{"formula": "bare (100) face of W", "case": "recoil ejection of W from the surface, kick along the outward normal to the W atom, which has 9 W-W bonds to the surface and is outermost, 0.80 nm² cell at 0 K, one trajectory after a recoil of 8.911 eV", "xc": "r2SCAN molecular dynamics", "restoring force on W at 192.06 fs [eV/Å]": 0.83, "restoring force on W at 246.06 fs [eV/Å]": 0.43}